Simulation summary

PBE+D3 run on In₅AlP₆ in Cm, no. 8, -1% uniaxial strain along [001] finished: hole effective mass (harmonic mean over directions) = 0.180 mₑ
PET-OMat-S+D3(BJ) (machine-learned potential) run on BiSb3Se6 in R3m (remark: without LO-TO splitting) finished: top zone-centre optical mode = 210 cm-1
optB88-vdW run on CrSeTe in P3m1, no. 156, +2.25% shear strain between [0001] and [11-20] finished: D(E) averaged from about 0.2 eV below to about 0.2 eV above EF = 0.531 states/eV per atom, average vF = 4.352 10⁵ m/s, degree of spin polarisation around EF = 48.51 %, max. atomic spin moment ms = 2.896 μ_B, strain energy = 0.510 meV per atom, shear stress component = 0.293 GPa
hybrid DFT (HSE06) run on Sc₂InAlGaN₅ in Cm, no. 8, +3% biaxial strain in the (001) plane finished: calculated VBM–CBM gap = 2.91 eV